DFT results

Crystal & Symmetry & System & Method & Remark & G_ball/W (ΔEF = -0.2 eV) [G₀/nm] & G_ball/W (ΔEF = -0.1 eV) [G₀/nm] & G_ball/W (ΔEF = +0.1 eV) [G₀/nm] & G_ball/W (ΔEF = +0.2 eV) [G₀/nm] \\
\hline
Al3Hf & I4/mmm & isolated 0.7 nm thick (112) slab, D0_22, 3 atomic layers thick, T = 300 K, transport along [1-10] & PBEsol + non-self-consistent spin-orbit coupling on rescaled r²SCAN geometries & not checked against measurements & 4.42 & 4.18 & 3.85 & 3.47 \\
Ti & P63/mmc & isolated 1.86 nm thick (0001) slab, number of atomic layers: 8, T: 300 K, transport axis: [1-100] & PBEsol on rescaled r²SCAN geometries & not checked against measurements; functionals differ widely on its moments & 18.5 & 18.4 & 21.3 & 23.7 \\